With r²SCAN, we obtain for SrNiP in P6̄m2, no. 187 a modulus of rigidity of 46 GPa and a Young's modulus of 117 GPa.
Calculations on the dilute limit of As doping in Hf₂AlN MAX phase in P6₃/mmc, no. 194 with r²SCAN yield an E_sol(As_N) of 1.03 eV, an enthalpy of solution of As substituting for N at the solubility limit of 2.99 eV and a volume change per As atom substituting for N of 17.1 Å^3.
With r2SCAN, against HSE06's band edges, we obtain for a Ni dopant on a Ge site in Sn₃GeO₈ in Immm, no. 71 an acceptor ionisation energy (E_A − E_V) of 1.75 eV and an energy separation between the deepest defect level and the nearest band edge of 1.13 eV.
Calculations on RuPt₁₅Si₈ in F4̄3m, no. 216 with GGA-PBEsol yield a modulus of rigidity of 72 GPa and a Young's modulus of 197 GPa.
With r²SCAN, we obtain for Tl₃SbS₃ in R3m, no. 160 a heat of formation of -0.4 eV per atom.
With RPBE, we obtain for the (20-1) surface of Pd4Ge in P-1 an E_vac − E_F of 4.7 eV.
Calculations on the HfPt₈ (301) surface in I4/mmm, no. 139 with BEEF-vdW, on RPBE's structures yield an energy of adsorption E_ad of hydrogen at the BEEF-vdW level of -0.31 eV, an energy of adsorption E_ad of sulfur at the BEEF-vdW level of -1.74 eV and an E_ads(H) − E_ads(S) (BEEF-vdW) of 1.43 eV.
With r²SCAN, we obtain for the Sc₄Ni₃Rh (112) surface in Pmmm, no. 47 (no spin) an E_vac − E_F of 3.7 eV.
Calculations on TiGe₂O₆ in C2/c, no. 15 with r²SCAN yield an electron polaron level below the CBM of 1.61 eV, a self-trapping energy of the electron polaron of 0.65 eV and a depth of the self-trapped electron level on Ti of 1.61 eV.
Calculations on Mg₄Hg in I4/m, no. 87 with r²SCAN (remark: with spin-orbit coupling) yield an energy relative to the most stable decomposition products of 65 meV per atom.
With r2SCANh, we obtain for Ba₇Cu₁₆MnO₁₆ in I4̄2m, no. 121 a largest local moment of 4.32 μ_B and a magnetisation μ_0M of 0.09 T.
Calculations on Rb₂Au₁₂Sn₇ in P6̄, no. 174 (slab: large) with r²SCAN (remark: −1.64 eV on another face) yield a DFT-r2SCAN HCOO adsorption energy of -2.11 eV.